LDA gives rhombohedral Pb$_{2}$SSb$_{2}$Te$_{4}$ (space group R3m) a direction-averaged hole mass m$_{h}$ (harmonic mean) of 0.260 m0, a G$_{H}$ of 10.25 GPa, a Hill Young's modulus E$_{H}$ of 28.31 GPa, an elastic tensor component C$_{11}$ of 69.66 GPa and an elastic tensor component C$_{12}$ of 30.66 GPa.

SevenNet-0+D3(BJ) (machine-learned potential) predicts that monoclinic BiBrCa$_{4}$ClP (space group P2/m) (remark: doubtful: the cell and its end members may not have kept one structure) has an enthalpy of mixing ΔH$_{mix}$ from the P2/m end members Ca$_{4}$PBiBr$_{2}$ and Ca$_{4}$PBiCl$_{2}$ of 15.35 meV per atom.

When BeS (F-43m) is measured, the band gap is 5.5 eV. QSGW predicts that wurtzite BeS has a calculated E$_{g}$ of 5.5 eV.

r²SCAN+rVV10 gives orthorhombic NbRh$_{2}$ (space group Cmcm) a near-Fermi-level density of states (DOS, window half-width ≈ 0.2 eV) of 0.838 states/eV per atom.